{"formula": "N vacancy close to the Si(001)/Si3N4 interface", "case": "0.1 Å into the Si from interface 1, Si coordination 3", "xc": "r²SCAN", "remark": "one site in one model; shallow levels aren't counted", "stable charge with the Fermi level at the VBM of Si [e]": 1, "stable charge with the Fermi level at the CBM of Si [e]": -1}
{"formula": "SiO2 on Si(111)", "case": "Si dangling bond (backed by three Si, a centre of the Pb family) near the interface, 0.9 Å into the Si from interface 2", "xc": "HISS", "remark": "one site in one model; shallow levels aren't counted", "stable charge with the Fermi level at the VBM of Si [e]": 1, "stable charge with the Fermi level at the CBM of Si [e]": -1}